Calculated properties

| Compound | Symmetry | Theory | Remark | TiPt<sub>8</sub>–TiAu<sub>8</sub> mixing energy (I4/mmm endmembers as reference) [meV per atom] |
|---|---|---|---|---|
| TiPt<sub>4</sub>Au<sub>4</sub> | Cm | r2SCAN+SOC | doubtful: it includes the strain energy of another functional's geometry | -17.78 |
| TiPtAu<sub>7</sub> | Imm2 | HISS | doubtful: it includes the strain energy of another functional's geometry | 5.110 |
| TiPt<sub>5</sub>Au<sub>3</sub> | Imm2 | r2SCAN+SOC | doubtful: it includes the strain energy of another functional's geometry | 6.453 |